DFT results

1. 2H-GaAs, (10-10) face, d_slab = 10.4 Å: PBE+D3(BJ) ionisation energy 4.89 eV [lab value: GaAs (phase not stated): ionisation energy 5.47 eV (photothreshold)]
2. BN (P-6m2), sheet, 2 layers: r2SCAN (remark: doubtful) ionisation energy 6.10 eV
3. ZrTiO4 (Pmma, No. 51), (100) face, d_slab = 7.8 Å: PBEsol ionisation energy 6.72 eV
4. Sb2Se2Te (R3m, No. 160), atomically thin sheet, thickness 1 layer: PBE+D3(BJ) (remark: doubtful) ionisation energy 4.91 eV
5. SnGeO4 (Cmmm, No. 65), (010) face, d_slab = 13.1 Å: r2SCAN ionisation energy 7.78 eV
6. alpha-SnO (P4/nmm), sheet, 1 layer: r2SCAN+D3(BJ) ionisation energy 5.71 eV [lab value: SnO (P4/nmm): ionisation energy 4.65 eV (film, p-type, measured in air, photoelectron spectroscopy in air)]
7. A-type Sc2O3, (0001) face, d_slab = 16.7 Å: r2SCAN ionisation energy 7.22 eV
8. rock-salt PbS, (110) face, d_slab = 18.8 Å: PBEsol ionisation energy 4.26 eV [lab value: PbS (Fm-3m): ionisation energy 5 eV (photoemission threshold)]
9. chalcopyrite AgGaS2 (I-42d), (110) surface, 10.0 Å film: r2SCAN ionisation energy 6.17 eV
10. Ga5PAs2Sb2 (Imm2, No. 44), (100) face, d_slab = 8.3 Å: BLYP ionisation energy 4.45 eV
11. TaNbO5 (P2_1/m, No. 11), (010) face, d_slab = 5.7 Å: PBEsol ionisation energy 6.20 eV
12. Sc2SnO5 (Cmcm), (001) surface, 15.7 Å film: LDA ionisation energy 5.61 eV
13. cubic K3Sb (Fm-3m), (110) surface, 17.4 Å film: PBEsol+D3(BJ) ionisation energy 2.72 eV [lab value: K3Sb (phase not stated): ionisation energy 2.6 eV (film, photoelectric threshold energy, photoemission threshold)]
14. CoNbO4 (C2/m, No. 12), (100) face, d_slab = 5.8 Å: PBEsol+U ionisation energy 8.18 eV
15. CoNiBr4 (P2/m, No. 10), atomically thin sheet, thickness 1 layer: rev-vdW-DF2 ionisation energy 5.97 eV
16. Cd2SSe (R3m, No. 160), (11-20) face, d_slab = 8.4 Å: PBEsol ionisation energy 5.85 eV
17. ilmenite CdSnO3 (R-3), (0001) surface, 15.0 Å film: PBE+D3 ionisation energy 6.51 eV
18. MoSeTe (Pm, No. 6), atomically thin sheet, thickness 1 layer: PBE+D3(BJ) ionisation energy 4.96 eV
19. O1-NiO2 (P-3m1, No. 164), atomically thin sheet, N = 4 layers: r2SCAN ionisation energy 8.59 eV
20. In6Ga2Se6TeS, sheet: HSE06 (remark: doubtful) ionisation energy 6.25 eV
21. CdI2, atomically thin sheet, in-plane strain ε_xx = ε_yy = +2.25%: HSE06@PBE ionisation energy 7.00 eV
22. Cd2P3I (C2/c, No. 15), (001) face, d_slab = 11.1 Å: r2SCAN (remark: doubtful: a missing or small moment may come from starting with too little spin, or none) ionisation energy 5.10 eV
23. InGaSeTe (P3m1), sheet, 3 layers: LDA (remark: doubtful) ionisation energy 5.45 eV
24. LiAg3Cl4 (C2/m, No. 12), (100) face, d_slab = 19.1 Å: PBEsol ionisation energy 6.03 eV